Computed values

Crystal	Space group	Method	Result
Sb2O5 (antimony(V) oxide)	I-4	DFT-r2SCAN	total magnetic moment per atom 0.0 Bohr magnetons per atom
YbAs2O4Cl	P21/c	DFT-r2SCAN	ρ 6.01 g/cm^3; decomposition energy (negative if stable) -8 meV/atom; E_coh 4.51 eV atom⁻¹; Fermi-level density of states 0.24 per eV per atom